First-principles data

With PBEsol on HSE06 geometries, we obtain for a complex of F at an interstitial site and the C self-interstitial (Fᵢ–Cᵢ) in 4H-silicon carbide (P6₃mc, no. 186) (4H polytype, charge -2, spin 1/2, about Cs symmetry, nucleus: C with 4 Si at 1.86 to 1.95 Å, 2.74 Å from the atom with the most spin, mean of 2 alike) an isotropic ¹³C hyperfine coupling a of 11.1 MHz, an axial ¹³C hyperfine coupling b (A∥ = a + 2b) of 1.60 MHz and a net spin on the atom (in its Voronoi cell) of 0.017 electrons.